| crystal | case | functional | remark | result |
|---|---|---|---|---|
| H2(ads) → 2 H(ads) on mixed-terminated (Al/Sc) Al3Sc(111) | - | rev-vdW-DF2 | this method missed its lab check; DFT didn't follow the whole path | forward activation barrier from the adsorbed reactant 0.46 eV; apparent activation energy relative to the gas-phase reactant 0.19 eV |
| the reaction SiHF2* → SiHF* + F* on Mo(110) | - | rev-vdW-DF2 | this method missed its lab check | forward activation barrier from the adsorbed reactant 0.48 eV |
| the reaction cyclo[C(CH3)(SiH3)CHCHCHCH]* → cyclo[C(CH3)(SiH2)CHCHCHCH]* + H* on Sc/Si-terminated ScSi(010) (axes c < a < b) | - | RPBE//rev-vdW-DF2 | the program warned about an electronic state; it probably has a faster way to split | forward activation barrier from the adsorbed reactant 0.30 eV; apparent activation energy relative to the gas-phase reactant -0.44 eV |
| reaction cyclo[CCHCHCHCH]* → CHCHCHCHC* on Si-terminated tetragonal MoSi2(112) | - | optB88-vdW//rev-vdW-DF2 | the same calculation in rev-vdW-DF2 missed its lab check; the barrier may be too low, as DFT didn't follow the whole path | forward activation barrier from the adsorbed reactant 0.81 eV |
| the reaction TiBr3* → TiBr2* + Br* on Si/Ti-terminated C54-TiSi2(131) (axes a < b < c) | - | optB88-vdW//rev-vdW-DF2 | the same calculation in rev-vdW-DF2 missed its lab check | forward activation barrier from the adsorbed reactant 0.54 eV |
| CH3CH2CH2C* → CH3CH2CHC* + H* on the Si-terminated tetragonal WSi2(112) surface | - | optB88-vdW//rev-vdW-DF2 | the same calculation in rev-vdW-DF2 missed its lab check | forward activation barrier from the adsorbed reactant 1.12 eV |
| reaction SiH* → H* + Si* on Si-terminated ZrSi2(021) (axes c < a < b) | - | RPBE//rev-vdW-DF2 | - | forward activation barrier from the adsorbed reactant 0.52 eV |
| reaction Hacac* → acac* + H* on Al-terminated θ-CuAl2(001) | Hacac: acetylacetone (enol), acac: acetylacetonate | rev-vdW-DF2 | this method missed its lab check | forward activation barrier from the adsorbed reactant 0.26 eV; apparent activation energy relative to the gas-phase reactant -1.74 eV |
| carbon-depositing step CCHC(C)CHCHCC* → CCHCHC(C)CHC* + C* on the (0001) face of ruthenium | - | optB88-vdW//rev-vdW-DF2 | the same calculation in rev-vdW-DF2 missed its lab check | forward activation barrier from the adsorbed reactant 0.92 eV |
| CH2CCHCH* -> CH2CCHC* + H* on PtSi(011) with Si termination, in the b < a < c setting | - | RPBE//rev-vdW-DF2 | - | forward activation barrier from the adsorbed reactant 2.48 eV |
| cyclo[C(O)CCHCH2CCHCHCH2]* → cyclo[CCCH2CHCHCCH2CH]* + O* on Rh(211) | - | RPBE//rev-vdW-DF2 | - | forward activation barrier from the adsorbed reactant 0.92 eV |
| loss of one H atom from adsorbed AlH3Cl to the Al/Ni-terminated NiAl(110) surface, leaving AlH2Cl* and H* | - | r²SCAN+rVV10//rev-vdW-DF2 | the same calculation in rev-vdW-DF2 missed its lab check | forward activation barrier from the adsorbed reactant 0.05 eV |
| the reaction AlCl2F* → AlClF* + Cl* on Al-terminated γ-TiAl(110) | - | r²SCAN+rVV10//rev-vdW-DF2 | the same calculation in rev-vdW-DF2 missed its lab check; the slab's lower magnetic state isn't used | forward activation barrier from the adsorbed reactant 0.39 eV; apparent activation energy relative to the gas-phase reactant -1.93 eV |
| reaction Ti(N(CH3)2)2* → Ti(CH3NCH2)(N(CH3)2)* + H* on Si-terminated TiSi(210) (axes b < c < a) | - | r²SCAN+rVV10//rev-vdW-DF2 | the same calculation in rev-vdW-DF2 missed its lab check; the barrier may be too low, as DFT didn't follow the whole path | forward activation barrier from the adsorbed reactant 0.73 eV |
| the reaction SiHBr* → SiBr* + H* on Si-terminated TaSi2(10-12) | - | RPBE//rev-vdW-DF2 | the surface itself rearranges | forward activation barrier from the adsorbed reactant 0.05 eV |
| the reaction CH3OH* → CH3* + OH* on Si-terminated NbSi2(10-12) | - | rev-vdW-DF2 | this method missed its lab check; a structure isn't fully relaxed; a lower path, on which other bonds change too, may exist | forward activation barrier from the adsorbed reactant 0.91 eV; apparent activation energy relative to the gas-phase reactant 0.30 eV |
| loss of one H atom from adsorbed AlH(CH3)2Cl to the Al/Rh-terminated RhAl(110) surface, leaving Al(CH3)2Cl* and H* | - | r²SCAN+rVV10//rev-vdW-DF2 | the same calculation in rev-vdW-DF2 missed its lab check; a bond is so stretched that an adsorbate may be little more than its pieces; the top lies below the separated reactants or products | forward activation barrier from the adsorbed reactant 0.00 eV |
| step c-[CH2CH2CH2CHCHCH](ad) → chd(ad) + H(ad) on the (111) facet of Cu | chd: 1,3-cyclohexadiene | RPBE//rev-vdW-DF2 | - | forward activation barrier from the adsorbed reactant 0.95 eV |
| dissociation of adsorbed AlHI2 into AlI2* and H* on Al-terminated Al3Ta(110) | - | r²SCAN+rVV10//rev-vdW-DF2 | the same calculation in rev-vdW-DF2 missed its lab check; the top lies below the separated reactants or products | forward activation barrier from the adsorbed reactant 0.62 eV; apparent activation energy relative to the gas-phase reactant -2.11 eV |
| the reaction AlH(N(CH3)3)* → Al(N(CH3)3)* + H* on W(110) | - | r²SCAN+rVV10//rev-vdW-DF2 | the same calculation in rev-vdW-DF2 missed its lab check | forward activation barrier from the adsorbed reactant 0.09 eV |
| POF3* → PF3* + O* on Ir(111) precovered with 2.9 × 10¹⁴ PF3 cm⁻² | A = 1.03 nm² | RPBE//rev-vdW-DF2 | the reactant is unbound in this method, so this means little | forward activation barrier from the adsorbed reactant 0.03 eV |
| the reaction Co(CH3C(O)CHC(CH2)O)* → Co* + CH3C(O)CHC(CH2)O* on Co(0001) | - | r²SCAN+rVV10//rev-vdW-DF2 | the same calculation in rev-vdW-DF2 missed its lab check; the top lies below the separated reactants or products | forward activation barrier from the adsorbed reactant 0.36 eV |
| reaction Ni(iPr-dad)* → Ni* + iPr-dad* on Ni/Si-terminated NiSi(111) | iPr-dad: 1,4-diisopropyl-1,4-diazabutadiene | RPBE//rev-vdW-DF2 | the barrier may be too low, as DFT didn't follow the whole path; the barrier may be far too high, as the path may not begin at the reactant's lowest pose | forward activation barrier from the adsorbed reactant 0.79 eV |
| decomposition SiOH* ⟶ OH* + Si* over Si-terminated Mo3Si(110) | - | r²SCAN+rVV10//rev-vdW-DF2 | the same calculation in rev-vdW-DF2 missed its lab check | forward activation barrier from the adsorbed reactant 0.55 eV |
| the reaction CNC(CH3)(O)NC* → CNC(CH3)NC* + O* on Ni(111) | - | rev-vdW-DF2 | this method missed its lab check | forward activation barrier from the adsorbed reactant 0.15 eV |
| the reaction Rh(C2H4)(Cp)* → Rh(C2H4)* + (Cp)* on Si-terminated MnP-type RhSi(011) (axes b < a < c) | - | rev-vdW-DF2 | this method missed its lab check; the barrier may be far too high, as the path may not begin at the reactant's lowest pose; DFT didn't follow the whole path | forward activation barrier from the adsorbed reactant 0.55 eV |
| elementary step AlH2(N(CH3)3)* → AlH2* + N(CH3)3* over the Al/Co-terminated CoAl(110) slab | - | r²SCAN+rVV10//rev-vdW-DF2 | the same calculation in rev-vdW-DF2 missed its lab check; the slab's lower magnetic state isn't used | forward activation barrier from the adsorbed reactant 0.99 eV |
| formation of Ta(HI)(NH)* from Ta(NH2)I* on the N-terminated (10-11) facet of ε-phase TaN | - | rev-vdW-DF2 | this method missed its lab check | forward activation barrier from the adsorbed reactant 2.43 eV |
| the reaction Mo((CH3)3CN)2(N(CH3)2)2* → Mo((CH3)3CN)(N(CH3)2)2* + (CH3)3CN* on Mo/N-terminated β-Mo2N(001) | - | optB88-vdW//rev-vdW-DF2 | the same calculation in rev-vdW-DF2 missed its lab check; the program warned about an electronic state | forward activation barrier from the adsorbed reactant 1.19 eV; apparent activation energy relative to the gas-phase reactant -4.39 eV |
| loss of one F atom from adsorbed CH3F to the Al/Ir-terminated IrAl(110) surface, leaving CH3* and F* | - | rev-vdW-DF2 | this method missed its lab check | forward activation barrier from the adsorbed reactant 0.95 eV; apparent activation energy relative to the gas-phase reactant 0.65 eV |
| cyclo[C(CH2CH3)CH2CH2CH2CH2]* to cyclo[C(CH2CH3)CH2CH2CH2CH]* + H* over Ru/Si-terminated CsCl-type RuSi(110) | - | RPBE//rev-vdW-DF2 | - | forward activation barrier from the adsorbed reactant 0.12 eV |
| surface reaction SiFN(CH3)2* → SiN(CH3)2* + F* on the Ni-terminated δ-Ni2Si(100) surface (axes b < a < c) | - | r²SCAN+rVV10//rev-vdW-DF2 | the same calculation in rev-vdW-DF2 missed its lab check | forward activation barrier from the adsorbed reactant 1.36 eV |